Calculated properties

## cubic ordered Rb0.5K0.5F (space group Fm-3m)
PBEsol results
lowest ω_opt(Γ) (< 0 if imaginary): 122.7 1/cm

## monoclinic ordered Mg0.25Cd0.75S (space group C2/m)
PBEsol results
lowest ω_opt(Γ) (< 0 if imaginary): 72.15 1/cm

## tetragonal AlWNbTi (space group P4mm), under 2.5 GPa pressure
HSE06 results
lowest ω_opt(Γ) (< 0 if imaginary): 149.3 1/cm

## triclinic SnAgF6 (space group P-1)
PET-OMAD-S (machine-learned potential) results
lowest ω_opt(Γ) (< 0 if imaginary): 74.72 1/cm

## rhombohedral ordered In0.8Al0.2N (space group R3m), uniaxial strain ∥ [1-100]: -4.5%
GFN1-xTB (tight binding) results
lowest ω_opt(Γ) (< 0 if imaginary): 43.33 1/cm

## tetragonal Rh2MgBaN2 (space group P4/mmm)
HSE06 results
lowest ω_opt(Γ) (< 0 if imaginary): -118.7 1/cm

## KAgTe (space group P63/mmc)
PBEsol results
lowest ω_opt(Γ) (< 0 if imaginary): 36.55 1/cm

## cubic GaCu2Zr (space group Fm-3m)
PET-OMAD-S (machine-learned potential) results
lowest ω_opt(Γ) (< 0 if imaginary): 134.8 1/cm

## monoclinic Al2Ga2As3Sb (space group C2)
HSE06 results
lowest ω_opt(Γ) (< 0 if imaginary): 81.55 1/cm

## tetragonal Cu2Rh4Zr5Hf (space group I4mm), under biaxial strain of +1.5% in the (110) plane
PBEsol results
lowest ω_opt(Γ) (< 0 if imaginary): 35.15 1/cm

## CaMnSe2O8 (space group C2/m)
r2SCAN results
lowest ω_opt(Γ) (< 0 if imaginary): 46.33 1/cm

## BaAu2InSn (space group I-4m2)
HSE06 results
lowest ω_opt(Γ) (< 0 if imaginary): 50.19 1/cm